{"compound": "ordered CdS0.5Se0.5", "space_group": "P4/mmm", "method": "PBEsol", "remark": "doubtful", "density of states within about 0.4 eV of the Fermi level [states/eV per atom]": 0.129}
{"compound": "YP (001)", "space_group": "Fm-3m", "system": "film thickness 14.0 Å", "method": "r2SCAN", "calculated band gap [eV]": 0.00, "observed": "bulk YP (Fm-3m): band gap = 1.0 eV"}
{"compound": "Zn3S2Se", "space_group": "R3m", "system": "neutral S vacancy (site 1 of 2), 24-atom cell", "method": "PBE", "calculated widest gap near the Fermi level [eV]": 1.389, "calculated gap between filled and empty levels [eV]": 1.389}
{"compound": "Sn2SSe2Te", "space_group": "Pm", "method": "r²SCAN+D3(BJ)", "lattice constant a [Å]": 6.348, "lattice constant b [Å]": 3.874, "lattice constant c [Å]": 6.653, "density [g/cm³]": 5.633, "mean distance to the nearest neighbour [Å]": 2.686, "β of the conventional cell [°]": 90.31}
{"compound": "1T-PtSe2", "system": "two-dimensional structure, number of layers: 5", "method": "PBE+D3(BJ)", "cleavage energy [J/m²]": 0.74}
{"compound": "W2B", "space_group": "I4/mcm", "system": "neutral nitrogen interstitial defect, 24-site supercell", "method": "PBEsol", "density of states within about 0.4 eV of the Fermi level [states/eV per atom]": 0.515}
{"compound": "BeZnO2 (11-20)", "space_group": "P3m1", "system": "film thickness 4.5 Å", "method": "PW91", "remark": "doubtful: it includes the strain energy of another functional's geometry", "surface energy [J/m²]": 1.04}
{"compound": "chalcopyrite CuAlS2", "space_group": "I-42d", "system": "(110) surface, 5.7 Å film", "method": "PBE", "electron affinity [eV]": 4.57}
{"compound": "Ni2MnIn", "space_group": "Fm-3m", "system": "(110) surface, 4.2 Å film", "method": "RPBE", "remark": "doubtful: it includes the strain energy of another functional's geometry", "surface energy [J/m²]": 1.21}
{"compound": "PbFBr (100)", "space_group": "P4/nmm", "system": "film thickness 8.3 Å", "method": "HSE06@PBE", "calculated smallest direct gap [eV]": 4.327}
{"compound": "Ta2TiC3", "space_group": "P-3m1", "method": "PBE", "density of states within about 0.4 eV of the Fermi level [states/eV per atom]": 0.324}
{"compound": "Hf5Al2C3", "space_group": "C2/m", "method": "PBE", "lattice constant a [Å]": 5.687, "lattice constant b [Å]": 3.283, "lattice constant c [Å]": 17.14}